Calculated properties

| Crystal | Space group | Theory | Remark | Mixing energy relative to Ca₄Bi₄O₈IBr₃ and Ca₄Bi₄O₈ICl₃ in the Cm structure [meV atom⁻¹] |
|---|---|---|---|---|
| triclinic Ca₄Bi₄O₈IBr₂Cl | P1 | r²SCAN0 | doubtful: it includes the strain energy of another functional's geometry | 1.422 |